Sn2CSiO8 (C2) (+3% biaxial strain in the (100) plane) was studied in mBJ, where its average electron effective mass equals 0.85 m₀. Within LDA, Mg₂PCl (P3m1, #156) is found to have an average electron effective mass of 0.24 m₀. Mo₃WS₈ (Pmm2, #25) (biaxially strained by +1.2% in the (010) plane) was studied in GFN1-xTB (tight binding) (remark: doubtful: it relaxed to a cell whose proportions differ from the given one's by over 8%), where its average electron effective mass equals 0.80 m₀. AgPO3 (Fd-3m) was studied in r2SCAN, where its average electron effective mass equals 0.32 m₀. ZnCaCd₂Mg₂O₆ (Cm, #8) was studied in PBEsol, where its average electron effective mass equals 0.25 m₀. Within PBE, MgCdIn4O8 (F-43m) is found to have an average electron effective mass of 0.20 m₀. AgYCs₂F₆ (Fm-3m, #225) ((110) biaxial strain, ε∥ = +4.5%, ε⊥ = 0) was studied in r2SCAN, where its average electron effective mass equals 0.60 m₀. VNbO₅ (Cm, #8) (biaxially strained by +3% in the (001) plane) was studied in PBEsol, where its average electron effective mass equals 0.80 m₀. Ge2Sc2Te5 (P-3m1) was studied in rev-vdW-DF2, where its average electron effective mass equals 0.50 m₀. Pb3ZrTi2O9 (P4/mmm) was studied in PBE, where its average electron effective mass equals 0.74 m₀. GeSi4C5 (P3m1) (-0.5% biaxial strain in the (0001) plane) was studied in PBEsol, where its average electron effective mass equals 0.34 m₀. Pb₆S₅Se (P-6m2, #187) was studied in PBEsol, where its average electron effective mass equals 0.27 m₀.